Computed values

- trigonal B3AlN2Sb2 (space group P3m1): DFT-PBEsol formation energy 0.27 eV/atom
- Sr2ZnMoO6 (space group I4/m): DFT-r2SCAN formation energy -2.63 eV/atom
- hexagonal Ti-Bi compound Ti3Bi (space group P63/mmc): rev-vdW-DF2 (remark: doubtful: it includes the strain energy of another functional's geometry) formation energy -0.12 eV/atom
- orthorhombic magnesium titanium boride (MgTiB4) (space group Pmmm): DFT-PBEsol formation energy -0.57 eV/atom
- LiCo3Fe3Ge4 (space group R3m): DFT-PBE formation energy -0.19 eV/atom
- orthorhombic BiSbTe3 (space group Immm): DFT-PBEsol formation energy -0.05 eV/atom
- tetragonal ordered Mg0.5Zn0.5Cl2 (space group I41/amd): PET-MAD-S 1.6 (machine-learned potential) formation energy -1.34 eV/atom
- orthorhombic Co-Ag compound CoAg3 (space group Cmmm): PET-OMat-S (machine-learned potential) formation energy 0.28 eV/atom
- tetragonal GeSn2ZnO4 (space group P4/nmm): SevenNet-l3i5 (machine-learned potential) (remark: doubtful: it includes the strain energy of another functional's geometry) formation energy -1.14 eV/atom
- hexagonal Ba-Li compound BaLi2 (space group P6/mmm): PET-OMat-S (machine-learned potential) formation energy 0.06 eV/atom
- HfZrSe4 (space group Pc): LAK (remark: doubtful: it includes the strain energy of another functional's geometry) formation energy -1.29 eV/atom
- cubic BaSrHfSnO6 (space group F-43m): SevenNet-l3i5 (machine-learned potential) formation energy -2.79 eV/atom
- trigonal Ge2SbGaTe5 (space group P3m1), P3m1 order with 10% unlike pairs: DFT-PBE (remark: doubtful: it includes the strain energy of another functional's geometry) formation energy -0.11 eV/atom
- monoclinic strontium hafnium tin oxide (Sr2HfSnO6) (space group C2/m): LAK (remark: doubtful: it includes the strain energy of another functional's geometry) formation energy -3.18 eV/atom
- Li4AuInPb2 (space group R-3m): DFT-PBE formation energy -0.33 eV/atom
- monoclinic magnesium cadmium tungsten oxide (MgCdW2O8) (space group P2): DFT-PBEsol formation energy -2.20 eV/atom